r2SCAN gives Ba2YReO6 (space group Fm-3m) a lightness (L*) of 43, an a* value of -1, a CIE b* of -6 and a metric chroma C*<sub>ab</sub> of 6. r2SCAN predicts that hexagonal TiWIr<sub>6</sub> (space group P-6m2) has a lightness (L*) of 81, an a* value of 0.00, a CIE b* of -4 and a metric chroma C*<sub>ab</sub> of 4. r2SCAN predicts that cubic Sr<sub>3</sub>Pd<sub>4</sub>Zn<sub>4</sub> (space group I-43m) has a lightness (L*) of 77, an a* value of 6, a CIE b* of 6 and a metric chroma C*<sub>ab</sub> of 8. r2SCAN predicts that tetragonal PdAg<sub>4</sub>Au<sub>4</sub> (space group I4/mmm) has a lightness (L*) of 84, an a* value of 3, a CIE b* of 12 and a metric chroma C*<sub>ab</sub> of 13. r2SCAN gives orthorhombic Nb<sub>3</sub>BAs (space group Cmcm) a lightness (L*) of 77, an a* value of 0.00, a CIE b* of 4 and a metric chroma C*<sub>ab</sub> of 4. r2SCAN gives tetragonal MnRh<sub>5</sub>Ir<sub>2</sub> (space group I4/mmm) a lightness (L*) of 90, an a* value of -1, a CIE b* of 3 and a metric chroma C*<sub>ab</sub> of 3. r2SCAN gives orthorhombic NbRhIrPt (space group Pmmm) a lightness (L*) of 84, an a* value of 0.00, a CIE b* of -1 and a metric chroma C*<sub>ab</sub> of 1. r2SCAN gives orthorhombic Sc<sub>4</sub>Ni<sub>3</sub>Rh (space group Pmmm) a lightness (L*) of 66, an a* value of 10, a CIE b* of 1 and a metric chroma C*<sub>ab</sub> of 10.